DFT (PBEsol) gives Nb<sub>3</sub>IrPt<sub>2</sub> (P4/mmm, No. 123) a bulk modulus of 264 GPa.

DFT (PBEsol) gives CaAuC2 (Amm2) a bulk modulus of 94 GPa.

rigid-ion Morse (force field) gives Ca<sub>2</sub>ZnO<sub>3</sub> (Immm, No. 71) a bulk modulus of 128 GPa.

HSE06 hybrid DFT gives TaPdRhAl (I4/mmm) a bulk modulus of 221 GPa.

DFT (PBEsol) predicts that Os<sub>2</sub>AlInO<sub>8</sub> (P-1, No. 2) has a bulk modulus of 227 GPa.

r2SCAN meta-GGA gives Rh6ZnGaSn4 (P6/mmm) a bulk modulus of 146 GPa.

DFT (PBEsol) gives MgAs<sub>2</sub>O<sub>6</sub> (C2/m, No. 12) a bulk modulus of 52 GPa.

PET-OMat-S (machine-learned potential) predicts that K<sub>3</sub>In<sub>2</sub>Br<sub>5</sub> (I4/mmm, No. 139) has a bulk modulus of 15 GPa.